First-principles data

compound & space group & case & functional & remark & result \\
\hline
ZnInGaO4 & R3m & Rh on Ga's site & DFT (r2SCAN) & - & distance from the Rh atom to its nearest neighbour, O (charge +2) 1.92 Å; displacement of the Rh atom from the lattice site (charge +2) 0.01 Å; distance from the Rh atom to its nearest neighbour, O (charge +1) 1.94 Å; displacement of the Rh atom from the lattice site (charge +1) 0.08 Å; distance from the Rh atom to its nearest neighbour, O (charge 0) 2.02 Å; displacement of the Rh atom from the lattice site (charge 0) 0.01 Å \\
ZrO$_{2}$ & P4$_{2}$/nmc & Rh dopant on a Zr site (RhZr) & DFT (r2SCAN) & this charge state isn't settled & distance from the Rh atom to its nearest neighbour, O (charge +7) 1.80 Å; displacement of the Rh atom from the lattice site (charge +7) 0.08 Å; distance from the Rh atom to its nearest neighbour, O (charge +6) 1.81 Å; displacement of the Rh atom from the lattice site (charge +6) 0.06 Å \\